First-principles data

Formula; Space group; Case; Functional; Remark; Diffusion barrier along [010] without ZPE correction [eV]; Energy barrier to diffusion along [010] with zero-point correction [eV]
titanium monosilicide; Pnma; Br diffusing interstitially, stable configuration: substitutional Br on the Si sublattice plus the ejected Si atom; r2SCAN meta-GGA; "not checked against measurements; the lowest interstitial has a host atom off its site, which may take a high barrier to reach; in the undisturbed crystal it would dissolve less, bind to vacancies more strongly and perhaps move faster; the small cell strains the interstitial, raising its energy; the small cell strains the saddle, raising its energy; reaching this path from the most stable site may cost more"; 1.50; 1.50